{"formula": "rock-salt YSb", "sg": "Fm-3m", "case": "(100) surface, ending in YSb over YSb", "xc": "r2SCAN+rVV10", "change in distance of the outermost Sb atoms from the slab midplane on relaxation [Å]": 0.11, "change in distance of the outermost Y atoms from the slab midplane on relaxation [Å]": -0.11}
{"formula": "CPO-27-Cu (C₈H₂Cu₂O₆)", "case": "(022̄1) face, top layer O, then 2 O (out of HCO₂), HC (out of HCO₂) and Cu", "xc": "r2SCAN+rVV10", "change in distance of the outermost O atoms from the slab midplane on relaxation [Å]": 0.41}
{"formula": "LaNiGa", "sg": "P2₁/c", "case": "(001) face, top layer Ni, then LaGa", "xc": "r2SCAN meta-GGA", "change in distance of the outermost Ni atoms from the slab midplane on relaxation [Å]": -0.17}
{"formula": "LuCu₂", "sg": "Imma", "case": "(011) face, top layer Cu, then LuCu", "xc": "r2SCAN meta-GGA", "change in distance of the outermost Cu atoms from the slab midplane on relaxation [Å]": -0.19}
{"formula": "SnSO₄ (stannous sulfate)", "sg": "Pnma", "case": "(101) face, top layer a half layer of Sn, then 2 O", "xc": "r2SCAN+rVV10", "change in distance of the outermost Sn atoms from the slab midplane on relaxation [Å]": -0.68}
{"formula": "double perovskite NaCa₂IO₆", "case": "(001) face, top layer Ca, then O", "xc": "r2SCAN meta-GGA", "change in distance of the outermost Ca atoms from the slab midplane on relaxation [Å]": -0.35}
{"formula": "Rh₂CoSn", "sg": "I4/mmm", "case": "(001) face, top layer a half layer of CoSn, then 2 Rh", "xc": "r2SCAN meta-GGA", "change in distance of the outermost Co atoms from the slab midplane on relaxation [Å]": -0.35, "change in distance of the outermost Sn atoms from the slab midplane on relaxation [Å]": -0.19}
{"formula": "CaLaSb₄", "sg": "Cmmm", "case": "(110) face, top layer a half layer of LaSb₂, then CaSb₂", "xc": "r2SCAN+rVV10", "change in distance of the outermost La atoms from the slab midplane on relaxation [Å]": -0.25, "change in distance of the outermost Sb atoms from the slab midplane on relaxation [Å]": -0.04}
{"formula": "fibrous red phosphorus", "case": "(1̄11) face, top layer 12 P, then P", "xc": "r2SCAN+rVV10", "change in distance of the outermost P atoms from the slab midplane on relaxation [Å]": 0.02}
{"formula": "YSn₂", "sg": "Cmcm", "case": "(001) face, top layer a half layer of YSn₂, then YSn₂", "xc": "r2SCAN meta-GGA", "change in distance of the outermost Y atoms from the slab midplane on relaxation [Å]": -0.01}
{"formula": "BaAs₂O₆", "sg": "C2/c", "case": "(110) face, top layer O, then Ba", "xc": "r2SCAN meta-GGA", "change in distance of the outermost O atoms from the slab midplane on relaxation [Å]": 0.17}
{"formula": "Ti₃AlN", "sg": "Pm3̄m", "case": "(110) face, top layer a half layer of Ti, then TiAlN", "xc": "r2SCAN meta-GGA", "change in distance of the outermost Ti atoms from the slab midplane on relaxation [Å]": -0.34}
{"formula": "LaTiSbO₆", "sg": "P312", "case": "(112̄0) face, top layer 2 O, then O", "xc": "r2SCAN meta-GGA", "change in distance of the outermost O atoms from the slab midplane on relaxation [Å]": -0.11}
{"formula": "BaGe₇P₁₂", "sg": "R3̄", "case": "(101̄1) face, top layer a half layer of Ba, then Ge", "xc": "r2SCAN meta-GGA", "change in distance of the outermost Ba atoms from the slab midplane on relaxation [Å]": -0.66}
{"formula": "double perovskite Sr₂MnReO₆", "case": "(101̄) face, top layer O, then O and O", "xc": "r2SCAN meta-GGA", "change in distance of the outermost O atoms from the slab midplane on relaxation [Å]": -0.23}
{"formula": "GdNi₃", "sg": "R3̄m", "case": "(0001) face, top layer a half layer of Ni, then Gd", "xc": "r2SCAN meta-GGA", "change in distance of the outermost Ni atoms from the slab midplane on relaxation [Å]": -0.23}
{"formula": "Sr₃Se₂S", "sg": "P3̄m1", "case": "(101̄0) face, top layer Sr (out of SrSe), then Se (out of SrSe) and SrS", "xc": "r2SCAN+rVV10", "change in distance of the outermost Sr atoms from the slab midplane on relaxation [Å]": -0.52}
{"formula": "Ir₃Sn₇", "sg": "Im3̄m", "case": "(211) face, top layer a half layer of Sn, then 2 Sn", "xc": "r2SCAN meta-GGA", "change in distance of the outermost Sn atoms from the slab midplane on relaxation [Å]": -0.07}
{"formula": "SnGe₄O₉", "sg": "C2", "case": "(100) face, top layer O, then Ge (out of GeO), O (out of GeO) and O", "xc": "r2SCAN meta-GGA", "change in distance of the outermost O atoms from the slab midplane on relaxation [Å]": -0.80}
{"formula": "Sc₃Rh₄Cu", "sg": "R3̄m", "case": "(112̄0) face, top layer Sc₃Rh₄Cu, then Sc₃Rh₄Cu", "xc": "r2SCAN meta-GGA", "change in distance of the outermost Sc atoms from the slab midplane on relaxation [Å]": 0.04, "change in distance of the outermost Rh atoms from the slab midplane on relaxation [Å]": -0.13, "change in distance of the outermost Cu atoms from the slab midplane on relaxation [Å]": -0.09}
{"formula": "Cs₂CoO₃", "sg": "Cmce", "case": "(010) face, top layer Cs, then O", "xc": "r2SCAN+U", "change in distance of the outermost Cs atoms from the slab midplane on relaxation [Å]": -0.13}
{"formula": "Cs₂Te₂", "sg": "Pbam", "case": "(100) face, top layer Cs, then Te", "xc": "r2SCAN+rVV10", "change in distance of the outermost Cs atoms from the slab midplane on relaxation [Å]": -0.05}
{"formula": "Ca₂NiWO₆", "sg": "P2₁/c", "case": "(001) face, top layer a half layer of Ca₂O₂, then 2 O", "xc": "r2SCAN+U", "change in distance of the outermost O atoms from the slab midplane on relaxation [Å]": 0.02, "change in distance of the outermost Ca atoms from the slab midplane on relaxation [Å]": -0.33}
{"formula": "YZn₅", "sg": "P6/mmm", "case": "(101̄1) face, top layer a half layer of Zn, then Zn and YZn₂", "xc": "r2SCAN meta-GGA", "change in distance of the outermost Zn atoms from the slab midplane on relaxation [Å]": -0.14}
{"formula": "BaNi(SO₄)₂", "sg": "C2/m", "case": "(111̄) face, top layer a half layer of BaO₂, then SO", "xc": "r2SCAN+U", "change in distance of the outermost Ba atoms from the slab midplane on relaxation [Å]": -0.36}
{"formula": "brookite titania", "case": "(010) face, top layer O, then Ti", "xc": "r2SCAN meta-GGA", "change in distance of the outermost O atoms from the slab midplane on relaxation [Å]": -0.01}
{"formula": "Ca₂VO₄", "sg": "Pbam", "case": "(201) face, top layer Ca, then O", "xc": "r2SCAN+U", "change in distance of the outermost Ca atoms from the slab midplane on relaxation [Å]": -0.08}
{"formula": "YZnAsO", "sg": "P4/nmm", "case": "(102) face, top layer ZnO, then As", "xc": "r2SCAN meta-GGA", "change in distance of the outermost Zn atoms from the slab midplane on relaxation [Å]": -0.22, "change in distance of the outermost O atoms from the slab midplane on relaxation [Å]": -0.10}
{"formula": "SrMgIn₃", "sg": "I4̄m2", "case": "(112) face, top layer In, then SrMgIn", "xc": "r2SCAN meta-GGA", "change in distance of the outermost In atoms from the slab midplane on relaxation [Å]": -0.10}
{"formula": "orthorhombic distrontium germanide", "sg": "Pnma", "case": "(101) face, top layer SrGe, then Sr", "xc": "r2SCAN meta-GGA", "change in distance of the outermost Sr atoms from the slab midplane on relaxation [Å]": 0.25, "change in distance of the outermost Ge atoms from the slab midplane on relaxation [Å]": -0.30}
{"formula": "La₃Y₂ScTe₆", "sg": "C2/m", "case": "(100) face, top layer LaYTe, then Te", "xc": "r2SCAN+rVV10", "change in distance of the outermost Y atoms from the slab midplane on relaxation [Å]": -0.26, "change in distance of the outermost Te atoms from the slab midplane on relaxation [Å]": 0.42, "change in distance of the outermost La atoms from the slab midplane on relaxation [Å]": -0.24}
{"formula": "C₁₀H₈N₁₄Zn", "sg": "P1̄", "case": "(001) face, top layer H, then N", "xc": "r2SCAN+rVV10", "change in distance of the outermost H atoms from the slab midplane on relaxation [Å]": 0.00}